Task: estimate the MACE-MPA-0 (machine-learned potential) result for AgBS2 (space group I-42d, No. 122).
Answer: ΔH_f -0.23 eV/atom

Q: What does r2SCAN+rVV10 give for PtSe2 (space group P63/mmc) (remark: doubtful: it includes the strain energy of another functional's geometry)?
A: The ΔH_f is 0.01 eV/atom.

Task: estimate the LAK result for SnGe6Si (space group Pm) (remark: doubtful: it includes the strain energy of another functional's geometry).
Answer: ΔH_f 0.06 eV/atom

Q: What does PBE+U give for KCr2Ir2O8 (space group C2/m)?
A: The ΔH_f is -1.73 eV/atom.

Q: What does SevenNet-l3i5 (machine-learned potential) give for platinum diphosphide (space group C2/c, No. 15)?
A: The ΔH_f is -0.64 eV/atom.

Task: estimate the MACE-MPA-0 (machine-learned potential) result for W3MoS6Se2 (space group P3m1, No. 156) (remark: doubtful: it includes the strain energy of another functional's geometry).
Answer: ΔH_f -0.73 eV/atom

Task: estimate the DFT (PBE) result for EuSiN2 (space group P3m1, No. 156).
Answer: ΔH_f -0.62 eV/atom

Task: estimate the r2SCAN+rVV10 result for Ge2In2O5 (space group P-3m1, No. 164).
Answer: ΔH_f -1.17 eV/atom

Task: estimate the RPBE result for CSi5 (space group P3m1).
Answer: ΔH_f 0.27 eV/atom

Task: estimate the PBE+U result for EuLu2Se4 (space group Pnma, No. 62).
Answer: ΔH_f -2.19 eV/atom

Task: estimate the PBE+D3 result for Ga3Al2P2Sb3 (space group Imm2).
Answer: ΔH_f -0.27 eV/atom

Task: estimate the DFT (PBEsol) result for CoFe (space group Pm-3m, No. 221).
Answer: ΔH_f -0.03 eV/atom